{"formula": "Rb2NaCaF6", "sg": "Fm-3m", "case": "at 9 GPa", "xc": "SCAN+rVV10", "remark": "doubtful: a missing or small moment may come from starting with too little spin, or none", "density of states within about 0.2 eV of the Fermi energy [states/eV per atom]": 1.766}
{"formula": "face-centered cubic platinum", "xc": "r2SCAN+SOC", "density of states within about 0.2 eV of the Fermi energy [states/eV per atom]": 1.585, "Fermi velocity averaged over the Fermi surface [10⁵ m/s]": 4.112, "free-carrier plasma energy averaged over all directions [eV]": 7.570, "direction-averaged ρλ [10⁻¹⁶ Ω m²]": 4.351, "measured": "plasma energy = 6.6 eV (300 K, infrared Drude fit)"}
{"formula": "Ta2AlC MAX phase", "sg": "#194", "xc": "r²SCAN", "density of states within about 0.2 eV of the Fermi energy [states/eV per atom]": 0.310}
{"formula": "Cd4Co", "sg": "I4/m", "case": "+0.75% biaxial strain in the (001) plane", "xc": "HSEsol", "density of states within about 0.2 eV of the Fermi energy [states/eV per atom]": 0.253, "total energy per atom referenced to zero strain [meV/atom]": 0.603, "mean in-plane stress (negative in compression) [GPa]": 0.678}
{"formula": "orthorhombic lead germanide PbGe", "sg": "#44", "xc": "GGA-PBEsol", "density of states within about 0.2 eV of the Fermi energy [states/eV per atom]": 0.238}
{"formula": "orthorhombic Sn2Si2CGe3", "sg": "#38", "xc": "HSE12", "density of states within about 0.2 eV of the Fermi energy [states/eV per atom]": 0.057, "GH [GPa]": 48.48, "Young's modulus (Voigt–Reuss–Hill average) [GPa]": 121.3, "ν (Hill average)": 0.252, "hardness (Vickers, empirical estimate) [GPa]": 7.320, "polycrystalline longitudinal sound velocity [km/s]": 5.355}
{"formula": "rhombohedral Co2PdSn4 intermetallic", "sg": "#166", "case": "+1.5% biaxial strain in the (0001) plane", "xc": "MGGAC", "density of states within about 0.2 eV of the Fermi energy [states/eV per atom]": 0.599}
{"formula": "orthorhombic Ru3PdAl4 intermetallic", "sg": "#47", "xc": "r²SCAN", "density of states within about 0.2 eV of the Fermi energy [states/eV per atom]": 0.464}
{"formula": "tetragonal Sr2MgZn intermetallic", "sg": "#123", "case": "+1.12% shear strain between [100] and [001]", "xc": "HSE", "density of states within about 0.2 eV of the Fermi energy [states/eV per atom]": 0.680, "Fermi velocity averaged over the Fermi surface [10⁵ m/s]": 4.298, "total energy per atom referenced to zero strain [meV/atom]": 0.288, "shear stress component [GPa]": 0.244}
{"formula": "tetragonal lanthanum digermanide", "sg": "#141", "case": "on the lattice of LaSi2", "xc": "r2SCAN+rVV10", "density of states within about 0.2 eV of the Fermi energy [states/eV per atom]": 0.416}
{"formula": "tetragonal magnesium lanthanum ruthenium germanide MgLaRu2Ge2", "sg": "#99", "xc": "r2SCAN+rVV10", "density of states within about 0.2 eV of the Fermi energy [states/eV per atom]": 0.376}
{"formula": "rhombohedral lithium barium magnesium germanide Li2BaMg2Ge2", "sg": "#166", "xc": "SOGGA", "density of states within about 0.2 eV of the Fermi energy [states/eV per atom]": 0.144}